PBEsol ΔSCF on r2SCAN+rVV10 geometries gives a C atom (bonded to 3 H and C; 2.5 Å above the adsorbate-free surface's top heavy atom) of intact adsorbed acetylacetone (enol) on Mo(110), with half a layer of O in threefold hollows (2×1) (coverage 0.89 per nm²) (remark: its lab check passed, but had no case like this; at best metastable, as a reacted form is lower) a C 1s core-level binding energy (CLBE, Fermi-level reference, aligned to one measured peak) of 284.89 eV. PBEsol ΔSCF on r2SCAN+rVV10 geometries gives a C atom (bonded to 3 H and Al; one of 2 alike) of intact adsorbed AlMe2Cl on 4H-SiC(0001), with one OH on each top Si atom (coverage 1.02 per nm²) (remark: its lab check passed, but had no case like this; an idealized termination) a C 1s BE (vs. E_vac of the adsorbate-free surface, one-point calibration to experiment) of 287.67 eV and a C 1s BE shift from the substrate signal of -0.20 eV. PBEsol ΔSCF on r2SCAN+rVV10 geometries gives a C atom (bonded to 3 H and C; one of 2 alike) of intact adsorbed AlMe2(OiPr) on amorphous SiO2 with 4.1 OH groups/nm² (coverage 0.69 per nm²) (remark: its lab check passed, but had no case like this; one small patch, and a learned potential made the glass; the surface is metastable, as it has a lower form; at best metastable, as a reacted form is lower) a C 1s BE (vs. E_vac of the adsorbate-free surface, one-point calibration to experiment) of 290.51 eV. HSE06 ΔSCF on r2SCAN+rVV10 geometries predicts that a C atom (bonded to 3 H and N; one of 8 alike) of intact adsorbed Zr(NMe2)4 on Si(100)-2×1 surface saturated with H–Si–Si–OH dimers, all oriented the same way within a row (coverage 0.85 per nm²) (remark: its lab check passed, but had no case like this; at best metastable, as a reacted form is lower) has a C 1s BE (vs. E_vac of the adsorbate-free surface, one-point calibration to experiment) of 289.61 eV. r2SCAN ΔSCF on r2SCAN+rVV10 geometries gives a C atom (bonded to H, 2 C and Ni; one of 2 alike) of intact adsorbed NiCp2 on bare RuAl(110) (coverage 1.00 per nm²) (remark: its lab check passed, but had no case like this; partly dissociated, with a bond stretched by over 18%) a C 1s core-level binding energy (CLBE, Fermi-level reference, aligned to one measured peak) of 283.91 eV. PBEsol ΔSCF on r2SCAN+rVV10 geometries gives a C atom (bonded to 3 H and Al; one of 2 alike) of intact adsorbed AlHMe2 on amorphous Al2O3 with 7.2 OH groups/nm² (coverage 0.90 per nm²) (remark: its lab check passed, but had no case like this; one small patch, and a learned potential made the glass; the surface is metastable, as it has a lower form; a bond of the surface opens) a C 1s BE (vs. E_vac of the adsorbate-free surface, one-point calibration to experiment) of 288.27 eV. r2SCAN ΔSCF on r2SCAN+rVV10 geometries gives a C atom (bonded to 2 C and N) of intact adsorbed aniline on HfO2(001) (monoclinic, clean surface) (coverage 0.95 per nm²) (remark: its lab check passed, but had no case like this; the surface is metastable, as it has a lower form) a C 1s BE (vs. E_vac of the adsorbate-free surface, one-point calibration to experiment) of 291.50 eV. r2SCAN ΔSCF on r2SCAN+rVV10 geometries gives a C atom (bonded to 3 H and C) of intact adsorbed EtOH on bare amorphous InGaZnO4 (coverage 0.86 per nm²) (remark: its lab check passed, but had no case like this; one small patch, and a learned potential made the glass) a C 1s BE (vs. E_vac of the adsorbate-free surface, one-point calibration to experiment) of 290.84 eV.